crystal  symmetry  system  theory  remark  result  experimental value
Ba2CuBiO6  No. 139  neutral vacancy on the Bi sublattice (VBi), 40-atom cell  rMS-RPBEl  doubtful: the moment doesn't fit the electron count, so bands are partly filled on this k-mesh  net spin moment of the cell 2.669 μB; largest spin moment on one atom 0.347 μB  -
SrCoO6At  P312  (11-20) surface, 5.2 Å film  r2SCAN meta-GGA  -  electron affinity 5.2 eV  -
Nb2Co3Ag  Ama2  (010) surface, 4.1 Å film  HSE06 hybrid DFT  -  theoretical band gap 0.0 eV  -
CaCo2B2N (100)  No. 139  6.9 Å film  rMS-RPBEl  -  density of states within about 0.2 eV of the Fermi level 0.377 states/eV per atom; largest spin moment on one atom 1.357 μB  -
Ca3InN3 (0001)  No. 176  12.5 Å film  r2SCAN meta-GGA  -  ionization energy 4.1 eV  -
B20 PtAl  No. 198  -  r2SCAN+rVV10  -  density of states within about 0.4 eV of the Fermi level 0.184 states/eV per atom  -
D022 TaPd3  No. 139  -  BEEF-vdW  -  density of states within about 0.4 eV of the Fermi level 0.397 states/eV per atom  -
Zr5In3  No. 69  -  PET-OMAD-S (machine-learned potential)  doubtful: it relaxed to a cell whose proportions differ from the given one's by over 8%  shear modulus (Hill average) 33.87 GPa; Young's modulus (Hill average) 90.26 GPa; Poisson's ratio (Hill average) 0.333; longitudinal speed of sound in a polycrystal 4.185 km/s; transverse speed of sound in a polycrystal 2.096 km/s; elastic Debye temperature 251.5 K  -
Sc2S3  Fddd  -  HSEsol  -  theoretical smallest direct gap 1.955 eV  band gap = 2.78 eV
MgAu2O4  No. 15  neutral vacancy on the Mg sublattice (VMg), 28-atom cell, from the pure elements  PET-OMat-S (machine-learned potential)  -  formation energy 7.4 eV  -
NbN (niobium nitride)  No. 189  neutral N interstitial (N_i), 36-atom cell  DFT-LDA  -  density of states within about 0.4 eV of the Fermi level 0.117 states/eV per atom  -
CaCo4In6 (001)  No. 121  4.8 Å film  HSE06 hybrid DFT  -  density of states within about 0.2 eV of the Fermi level 0.319 states/eV per atom; spin polarisation near the Fermi level 33.73 %; largest spin moment on one atom 1.887 μB  -
CsAu2P (010)  No. 63  14.4 Å film  HSE06 hybrid DFT  -  electron affinity 1.8 eV  -
MnNi4Ge  No. 12  -  HSEsol  -  theoretical band gap 0.0 eV  -
TiVMoCo  No. 99  -  DFT-LDA  -  density of states within about 0.2 eV of the Fermi level 0.955 states/eV per atom; mean Fermi velocity 2.237 10⁵ m/s  -
Ga3AlAs4  No. 156  -  DFT (PBEsol)  -  theoretical widest gap near the Fermi level 0.563 eV; theoretical gap between filled and empty levels 0.563 eV  Ga0.75Al0.25As (alloy, F-43m): band gap = 1.81 eV (film, 300 K, direct, reflectivity)
KCrS2  P-3m1  -  TPSS  -  largest spin moment on one atom 2.972 μB  KCrS2 (R-3m): ordered moment = 3.04 μB (for Cr, powder neutron diffraction)
L12 Co3Pd (111)  -  8.3 Å film  AM05  -  work function 4.8 eV  -
Sr2BiSbO2Te3  No. 8  -  HSE06 hybrid DFT  -  density 6.062 g/cm³; mean distance to the nearest neighbour 2.483 Å; lattice constant a 14.34 Å; lattice constant b 4.253 Å; lattice constant c 9.737 Å; β of the conventional cell 121.9 °  -
Ru2ZnO6  No. 136  -  HSE06 hybrid DFT  doubtful: the run may have ended in a false, metastable or unconverged electronic or spin state  theoretical band gap 0.0 eV  -
La7Pt2Te2  No. 44  K substitutional on La (KLa) (3-fold site), 1 in 21  MACE-MPA-0 (machine-learned potential)  -  substitution energy 0.8 eV  -
Pd2Au2Ag3 (110)  No. 12  7.3 Å film  DFT (PBEsol)  -  surface energy 1.6 J/m²  -
MoIr2Co (100)  No. 139  3.8 Å film  DFT (PBEsol)  -  density of states within about 0.2 eV of the Fermi level 1.328 states/eV per atom; largest spin moment on one atom 0.410 μB  -
FrNa2AsS4  No. 121  -  HSE06 hybrid DFT  -  lattice constant a 7.237 Å; lattice constant c 8.997 Å; density 3.328 g/cm³; mean distance to the nearest neighbour 2.516 Å; shortest distance between two atoms 2.170 Å  -
Bi2O2Te  I4/mmm  Cl substituting for Te, 1 in 5  HSE06 hybrid DFT  doubtful: it includes the strain energy of another functional's geometry  substitution energy -0.8 eV  -
Mo3RuCo2Si3 (11-20)  No. 156  7.9 Å film  MACE-MPA-0 (machine-learned potential)  -  surface energy 1.9 J/m²  -
Rh3Ga4  No. 166  neutral vacancy on the Ga sublattice (VGa) (11-fold site), 28-atom cell  HISS  -  density of states within about 0.4 eV of the Fermi level 0.339 states/eV per atom  -
Mg2NbRh4In  No. 123  Ge substitutional on In (GeIn), 1 in 4  SG4  -  density of states within about 0.4 eV of the Fermi level 0.395 states/eV per atom  -
InAlAsSb (110)  No. 31  15.0 Å film  HSE06 hybrid DFT  -  theoretical smallest direct gap 1.527 eV  -
TiIrCoGe  I-4m2  (100) surface, 5.8 Å film  vdW-DF-cx  doubtful: it includes the strain energy of another functional's geometry  surface energy 2.7 J/m²  -
LaPt4Ni  No. 162  -  DFT (PBEsol)  -  density of states within about 0.4 eV of the Fermi level 0.753 states/eV per atom  -
ZrS  P4/nmm  (100) surface, 5.4 Å film  DFT-LDA  doubtful: the cell's symmetry or starting geometry may have kept it from a lower structure  work function 3.4 eV  -